When the etch reaction CuCl(s) + Hacac(g) → Cu(acac)(g) + HCl(g) of bulk CuCl crystal (F-43m) is calculated with RPBE//r2SCAN+rVV10 (remark: only r2SCAN+rVV10 has a lab check's verdict), the overall reaction energy per atom removed is 1.68 eV.

We ran r2SCAN+rVV10//rev-vdW-DF2 on the reaction Ru(Me-amd)2(CO)2* → Ru(Me-amd)(CO)2* + Me-amd* on Al-terminated RuAl(100) precovered with 1.9 CH3CH(CH2)CH3 per nm² (1.61 nm² cell, Me-amd: N,N'-dimethylacetamidinate) (remark: the same calculation in rev-vdW-DF2 missed its lab check on clean surfaces' barriers; the barrier may be far too high, as the path may not begin at the reactant's lowest pose; DFT didn't follow the whole path) and found that its activation barrier from the adsorbed reactant is 0.90 eV and its energy of the transition state relative to the gas-phase reactant is -1.71 eV.

When an O atom (bonded to 3 In; 3.68 Å from the defect) at interstitial H (charge +1; as a hydroxyl; nearest metals Zn at 2.3 Å, In at 2.6 Å, In at 2.7 Å, In at 2.8 Å and In at 3.0 Å) in indium zinc oxide (amorphous, 2 In per 1 Zn) is calculated with DFT (r2SCAN) (remark: not checked against measurements; a learned potential made the glass; without the cell's charged background, about 0.2 eV higher per unit of positive charge; with the core hole its sign may differ), the initial-state O 1s binding-energy shift (relative to its element's mean in the defect-free film) is 0.24 eV and the initial-state O 1s binding-energy shift (relative to the same atom without the defect) is 0.23 eV.

We ran DFT (r2SCAN) on a defect pair of a S-on-C substitution and a F interstitial defect (S_C–F_i) in 4H-carborundum (4H polytype, charge +1, Cs symmetry, atom: the defect's F, with 3 Si, 1 S and 5 C as neighbours) (remark: further local modes may be missing) and found that its single-atom (Einstein) wavenumber (stiffest axis, with all other atoms held) is 450 cm-1, its single-atom (Einstein) wavenumber (middle axis, with all other atoms held) is 447 cm-1 and its single-atom (Einstein) wavenumber (softest axis, with all other atoms held) is 441 cm-1.

We ran ωB97M-V/SMD//B3LYP-D4 on the third transition state in the aqueous cleavage of the Si-O bond of Si(OH)3-OAl(OH)2(H2O) (a cluster model of a silicate of Al) by HF with H3O⁺ (3 further explicit waters, etchant at 1 mol/L, its parts already together, associative path; at this point: Si-O breaks) and found that its Si-O Wiberg bond order (bond to the leaving group) is 0.05.

We ran harmonic transition-state theory on RPBE//rev-vdW-DF2 on the CH3NCH* → CH2NCH* + H* step on the (001) face of Al/Cu-terminated η2-CuAl, indexed with b < c < a (remark: the barrier may be too low, as DFT didn't follow the whole path) and found that its log10 of the forward rate constant in s⁻¹ (200 °C) is -0.2, its log10 of the forward rate constant in s⁻¹ (300 °C) is 2.0, its log10 of the forward rate constant in s⁻¹ (400 °C) is 3.5 and its log10 of the backward rate constant in s⁻¹ (300 °C, per site at unit coverages) is 6.7.

We ran LAK on r2SCAN geometries on an O atom (bonded to 3 In and 1 Ga at 1.90 to 2.26 Å) in indium gallium oxide (amorphous, 3 In per 1 Ga) (quenched sample no. 8, free of defects) (remark: such values missed their lab check; a learned potential made the glass) and found that its quadrupole coupling C_Q of ¹⁷O is 2.83 MHz.

We ran HSE06 ΔSCF on r2SCAN geometries on Ta on Zr's site next to Y on Zr's site in monoclinic ZrO2 (P21/c) (charge 0, atom: Ta with 7 O at 1.91 to 2.22 Å, part of the defect) (remark: such values missed their lab check, which had only other elements; the frozen core may make Ta's shifts 10 to 20% too large) and found that its core-level Ta 4f binding-energy shift (relative to Ta on Zr's site at charge +1) is -0.26 eV.

When a Sc-on-Ba substitution (ScBa) in tetragonal barium titanium oxide (P4mm) is calculated with r2SCAN with HSE06 band edges (remark: the perfect host is probably unstable at 0 K; a further charge may be stable; this method missed its lab check), the highest stable charge is 1 e and the lowest stable charge is 0.00 e.

When an ordered alloy with P on 1 of 16 Cu sites in copper (Fm-3m) (neutral Cu15P cell of space group Im-3m, uniaxial tension along [110], other stress components relaxed) is calculated with DFT (r2SCAN), the distance between the Cu-P neighbours that the load stretches most (at 8.8% tensile strain) is 2.821 Å and the distance between the Cu-P neighbours that the load stretches most (at 10% tensile strain) is 2.861 Å.

We ran PBEsol (partly with r2SCAN force constants) + T-matrix and Boltzmann transport on a vacancy on O's site in IGZO (R3m) (ordered model, O site with 1 Ga and 3 Zn nearest neighbors, neutral defect density 1e20 cm⁻³, isotropic average) (remark: the same calculation in r2SCAN missed its lab check; the real, disordered material conducts heat much less well; probably a little high, from the phonon mesh; a lower structure may have been missed; this charge state may not be the stable one) and found that its added thermal resistivity at 300 K is 14 m K/kW.

When an O atom (bonded to 1 In and 2 Ga; 2.95 Å from the defect) at an O vacancy holding two H (charge +2; as one H on metal and a hydroxyl; the missing O was bonded to 3 Ga; nearest metals Ga at 1.9 Å, Ga at 2.0 Å, Ga at 2.4 Å, In at 3.3 Å and Ga at 3.3 Å) in indium gallium oxide (amorphous, 1 In per 1 Ga) is calculated with LAK on r2SCAN geometries (remark: such values missed their lab check; a learned potential made the glass), the quadrupole coupling C_Q of ¹⁷O is 5.36 MHz.